Calculated properties

Crystal; Case; Method; Remark; E_ads of the molecule (negative = bound) [eV]
a-Si₃N₄ slab terminated by NH₂ (4.3 nm⁻²) and NH (4.3 nm⁻²); "bis(ethylcyclopentadienyl)ruthenium adsorbed on a full inhibitor layer of benzotriazole (bound by benzotriazole + NH2* → C6H4N3* + NH3; 3.4 per nm²), less one molecule per cell,, supercell area of 1.16 nm²"; optB88-vdW//r2SCAN+rVV10; "not checked against measurements; one patch of a glass that a learned potential made; the slab has a lower form"; -1.38
bare Cu(111) slab; "MoO2Cl2 adsorbed on a full inhibitor layer of acetylacetone (enol) (bound by Hacac → C5H7O2* + ½ H2; 2.7 per nm²), supercell area of 1.48 nm²"; optB88-vdW//r2SCAN+rVV10; "not checked against measurements; the adsorbed precursor is ionized, so this holds only at about one per cell"; -0.72
bare Ru(0001) slab; bis(2,4-dimethylpentadienyl)ruthenium adsorbed, supercell area of 1.01 nm²; rev-vdW-DF2//r2SCAN+rVV10; "this method missed its lab check on desorption; crowded by its periodic images; the adsorbed molecule has a nearly broken bond"; -3.01
methylated amorphous SiO₂ with 2.8 Si-CH₃/nm² and 1.4 OH/nm² (model of SiOCH); "RuO4 adsorbed on a full inhibitor layer of acetic acid (bound by AcOH + OH* → C2H3O2* + H2O; 0.7 per nm²), supercell area of 1.45 nm²"; r2SCAN+rVV10; "not checked against measurements; one patch of a glass that a learned potential made; the slab may have a lower form"; -0.61
amorphous Al₂O₃ surface bearing 7.2 OH groups per nm²; "Mo(CO)6 adsorbed on a full inhibitor layer of butanoic acid (bound by nPrCOOH + OH* → C4H7O2* + H2O; 4.5 per nm²), less one molecule per cell,, supercell area of 1.11 nm²"; rev-vdW-DF2//r2SCAN+rVV10; "not checked against measurements; one patch of a glass that a learned potential made; the reference layer relaxed to a lower form; the slab has a lower form"; -0.65
hydroxylated monoclinic ZrO₂(1̄11) facet bearing 4.5 bridging OH groups per square nanometer; "H2 adsorbed on a full inhibitor layer of 3-hexyne (bound by hexyne + H* → C6H11*; 3.0 per nm²), supercell area of 1.33 nm²"; rev-vdW-DF2//r2SCAN+rVV10; r2SCAN+rVV10 missed its lab check on layers' densities and losses; -0.02
bare Mo(110) slab; "TaCl5 adsorbed on a full inhibitor layer of (dimethylamino)trimethylsilane (bound by SiMe3(NMe2) → SiC5H14N* + ½ H2; 2.0 per nm²), supercell area of 1.54 nm²"; optB88-vdW//r2SCAN+rVV10; not checked against measurements; -1.00
wurtzite CoO(0001) with 5.7 bridging OH per nm² (a model of cobalt's native oxide); "H2 adsorbed on a full inhibitor layer of acetylacetone (enol) (bound by Hacac + OH* → C5H7O2* + H2O; 2.8 per nm²), 1.40 nm² cell"; optB88-vdW//r2SCAN+rVV10; "r2SCAN+rVV10 missed its lab check on layers' densities and losses; this method nearly closes the oxide's gap"; -0.14
amorphous RuO₂ film on Ru(0001) bearing 3.8 OH/nm² (model of the native oxide on Ru); MoF6 adsorbed, supercell area of 1.57 nm²; RPBE//r2SCAN+rVV10; "not checked against measurements; a structure isn't fully relaxed; its electronic state is in doubt; one patch of a glass that a learned potential made; the reference surface relaxed to a lower form"; 0.42
bare W(110) slab; W(CO)6 adsorbed, supercell area of 1.13 nm²; RPBE//r2SCAN+rVV10; "not checked against measurements; the adsorbed molecule has a nearly broken bond"; -2.22
clean C54-TiSi₂(001) surface; MoO2Cl2 adsorbed, supercell area of 1.57 nm²; r2SCAN+rVV10; "not checked against measurements; the slab has a lower form"; -5.51
TiN(100) (clean surface); "tricarbonyl(2,3-dimethylbutadiene)ruthenium adsorbed on a full inhibitor layer of ethanol (bound by EtOH → C2H5O* + ½ H2; 6.7 per nm²), supercell area of 1.78 nm²"; r2SCAN+rVV10; not checked against measurements; -0.44
amorphous WO3 with 4.1 OH per nm² (a model of tungsten's native oxide); tetrakis(ethylmethylamido)hafnium adsorbed, 1.46 nm² cell; rev-vdW-DF2//r2SCAN+rVV10; "not checked against measurements; one patch of a glass that a learned potential made"; -1.57
bare Pt(111) slab; (dimethylamino)trimethylsilane adsorbed, supercell area of 1.07 nm²; r2SCAN+rVV10; its electronic state is in doubt; -1.55
amorphous TiO₂ surface bearing 4.1 OH groups per nm²; bis(ethylcyclopentadienyl)ruthenium adsorbed, supercell area of 1.46 nm²; rev-vdW-DF2//r2SCAN+rVV10; "not checked against measurements; one patch of a glass that a learned potential made"; -1.10
AlN(0001), with NH2 on three in four of the top Al atoms and NH3 on the rest, carrying the product of N-H* + MoO2Cl2 → N-MoO2Cl* + HCl; H2 adsorbed, 1.00 nm² cell; optB88-vdW//r2SCAN+rVV10; "not checked against measurements; the polar slab has an unscreened field; the precursor's own reaction is doubtful; the reference surface relaxed to a lower form"; -0.12
amorphous HfO₂ surface bearing 6.7 OH groups per nm²; (1-ethyl-1,4-cyclohexadiene)(ethylbenzene)ruthenium adsorbed, supercell area of 1.19 nm²; optB88-vdW//r2SCAN+rVV10; "not checked against measurements; crowded by its periodic images; one patch of a glass that a learned potential made"; -1.55
H–Si(110) (every top-layer Si singly H-terminated); SiH4 adsorbed, supercell area of 1.25 nm²; ωB97M-V//r2SCAN+rVV10; not checked against measurements; -0.19